gas-phase DI channel e⁻ + CF<sub>3</sub>CHFCHF<sub>2</sub> → 2e⁻ + CHF<sub>2</sub>CFCF<sub>3</sub>⁺ + H, parent molecule: 1,1,1,2,3,3-hexafluoropropane by CCSD(T)//ωB97X-D3(BJ) -> thermochemical threshold at 0 K 14.10 eV
cyclic CCH<sub>2</sub>CH<sub>2</sub>CH(O)CHCH<sub>2</sub>CH<sub>2</sub>CH adsorbed on the Ru(0001) surface by rev-vdW-DF2 -> net charge of the adsorbed species by Bader analysis -1.04 e, ΔWF on adsorption, 1.02 nm² per adsorbate -1.15 eV, largest harmonic frequency of the adsorbed species 2995 cm⁻¹
clean Pt(111), tricarbonyl(1,3-cyclohexadiene)ruthenium adsorbed, surface cell area 1.07 nm² by RPBE//r²SCAN+rVV10 (remark: not checked against measurements; its electronic state is in doubt; the adsorbed molecule has a nearly broken bond) -> molecular adsorption energy (negative if bound) -0.09 eV
amorphous Al2O3 with 7.2 F per nm², ligand transfer F* + SiHCl(CH3)2 → Cl* + SiHF(CH3)2, which hands Cl to a top Al atom (originally bonded to 2 O and 2 F), 1.11 nm² cell by r²SCAN+rVV10 (remark: one patch of a glass that a learned potential made; the surface is metastable, as it has a lower form) -> r(Cl-Al) at the TS, bond formed 2.23 Å, r(Si-F) at the TS, bond formed 1.91 Å, silicon-chlorine distance in the transition-state geometry, for the bond that breaks 2.47 Å, fluorine-aluminum distance in the transition-state geometry, for the bond that breaks 1.82 Å, lower bound on the magnitude of the transition-state imaginary frequency 140 cm⁻¹